Calculated properties

The (101) surface of SrCu2(BO3)2 in I-42m (ending in CuO2 over O, from the bulk band edges) was studied in HSE06, where its ionization potential equals 6.32 eV.
A (001)-oriented surface of AgAuP3 in C2/m (half a layer of Ag termination above P) was studied in r2SCAN, where its tensile surface stress averaged over directions equals 0.5 N/m.
Within r2SCAN, a neutral Y vacancy in YIrAl in Pnma (Y-rich) is found to have a formation energy of 3.81 eV.
Within r2SCAN, the neutral Y vacancy in YVB4 in Pbam (at the Y-rich extreme) is found to have a formation energy of 6.00 eV.
Within r2SCAN, Ge on a lattice site complexed with an interstitial H atom in c-silicon is found to have a transition level above valence band (+1/-1) of 0.49 eV.
W on Nb's site in Ag3NbSe2S2 in Cmm2 was studied in r²SCAN+rVV10 with HSE06 band edges, where its unpaired electrons (charge +1) equals 0.00, its unpaired electrons (charge 0) equals 1 and its unpaired electrons (charge -1) equals 2.
N on As's site next to Si on As's site in zinc-blende GaAs in F-43m was studied in HSE06, where its binding energy (positive if they attract) (Fermi level at the valence band's top) equals 0.02 eV, its binding energy (positive if they attract) (Fermi level at mid-gap) equals 0.02 eV, its binding energy (positive if they attract) (Fermi level at the conduction band's bottom) equals 0.02 eV and its binding energy (positive if they attract) (between neutral defects) equals 0.02 eV.
Sr2TeAt2 in P-3m1 was studied in r²SCAN+rVV10, where its formation energy equals -1.82 eV per atom.
Within HSE06, a (001)-oriented surface of CuFeO(PO4) in Pnma (2 O termination above Fe, from the bulk band edges) is found to have an electron affinity of 3.96 eV.
Within r2SCAN, a (001)-oriented surface of Ho2Al3Si2 in C2/m (half a layer of Al termination above Al and Ho) is found to have a surface energy of 1.21 J/m².
Within HSE06, La incorporated on the Ba sublattice in Ba2CaPd3O6 in Fmmm (crystallographic site 8f, atomic coordinates (0.25, 0.25, 0.25)) (remark: further charges may be stable) is found to have a transition level above valence band (+1/0) of 1.92 eV and a transition level below conduction band (+1/0) of 1.14 eV.
Within r²SCAN with HSE06 band edges, Mg on Al's site in 4H-AlN in P63mc (site 2a at 0 0 0) (remark: further charges may be stable) is found to have a unpaired electrons (charge 0) of 1 and a unpaired electrons (charge -1) of 0.00.
Ag2CoF6 in P42/mnm was studied in r²SCAN+U, where its net magnetic moment equals 0.33 μB per atom.
Within r²SCAN+U, the random-alloy phase of Zn(VxAl1−x)2O4 (x = 0.375) in I41/amd is found to have a mixing energy of 12.9 meV/atom, an interaction parameter of 0.193 eV per shared site, a density of 4.83 g/cm³ and a volume above Vegard's law of 0.2 %.
Within r²SCAN+rVV10, a (100)-oriented surface of Ag2InSnS4 in Pmn21 (S termination above 2 Ag) is found to have a work function of 5.57 eV.
Within r2SCAN, a (10-11)-oriented surface of SrV6O11 in P63/mmc (O (out of 4 O) termination above V and, on the other side, 3 O (out of 4 O) termination above V and VO4) is found to have a mean surface energy of 1.42 J/m² and a mean tensile surface stress averaged over directions of 0.5 N/m.